First-principles data

Within transition-state theory on optB88-vdW//r²SCAN+rVV10, the reaction [C4H9O3P]H* + Ru(EtCp)2 → [C4H9O3P]Ru(EtCp)* + EtCpH (Ru(EtCp)2 = bis(ethylcyclopentadienyl)ruthenium) at a full inhibitor layer of butylphosphonic acid (bound by BuPO3H2 + OH* → PC4H10O3* + H2O; 3.4 per nm²) on amorphous SiO2 with 4.1 OH per nm² (1.45 nm² cell, gas at 10 Pa) (remark: not checked against measurements; an upper limit; from a constrained structure, not a true saddle; one patch of a glass that a learned potential made; the slab has a lower form; with estimated vibrations) is found to have a k_B T² d ln k/dT for the reaction from the adsorbed state at 250 °C of 2.78 eV, a log10 of the first-order rate constant for reaction of the adsorbed species, in s⁻¹, at 250 °C of -15.7, a log10 of the rate constant of the reverse reaction in s⁻¹ at 250 °C of 1.0 and a log10 γ (γ = reaction probability per collision) at 250 °C of -24.9.